First-principles data

Rb2Pt3S4 (Fmmm), neutral S interstitial, 36-atom cell, from the pure elements by HSE06 (remark: doubtful: it includes the strain energy of another functional's geometry) -> defect formation enthalpy ΔHf 0.6 eV
Cd₂HgSeTe₂ (#36), (010) surface, 7.8 Å film by PBEsol+D3 (remark: doubtful: it includes the strain energy of another functional's geometry) -> E_surf 0.4 J/m²
ScRuSi (#189), (10-10) surface, 17.8 Å film by r2SCAN -> nearest-neighbor distance averaged over all atoms 2.540 Å, distance between the top and bottom atomic planes of the slab 16.55 Å, closest atom–atom distance 2.378 Å
Ag3VSSe3 (R3m), Cl substituting for S, 1 in 4 by vdW-DF2 -> net μ_spin per cell 0.999 Bohr magnetons, maximum local spin moment 1.070 Bohr magnetons
MgZnW2O8 (P2) by DD-RSH-CAM -> theoretical energy gap 5.7 eV
V₆PtIn (#200), neutral platinum-on-indium antisite defect, 32-atom cell by PBEsol -> density of states within about 0.4 eV of the Fermi energy 1.225 states/eV per atom
Sc₂Pd₃Sn₂ (#160) by PET-OMat-S (machine-learned potential) -> V/N 20 A^3/atom
cubic perovskite SrFeO₃ by HSE06 -> maximum local spin moment 3.641 Bohr magnetons; vs experiment: ordered moment = 2.7 μB (perovskite, for Fe, 77 K, helical spin structure)
Ti₂WB₂ (#127), (100) surface, 6.0 Å film by LDA (remark: doubtful: it includes the strain energy of another functional's geometry) -> E_surf 3.8 J/m²
Co₂Ag₂CuRu (#12) by r2SCAN (remark: doubtful: the cell and its end members may not have kept one structure) -> mixing energy relative to CoAgCu and CoAgRu in the P2/m structure 5.748 meV/atom
Mg4RhCu3 (P4/mmm), Au substituting for Rh, 1 in 4 by LDA -> density of states within about 0.4 eV of the Fermi energy 0.361 states/eV per atom
MnFeSi₂ (#4), (100) surface, 13.3 Å film by PET-OMat-S (machine-learned potential) -> E_surf 2.1 J/m²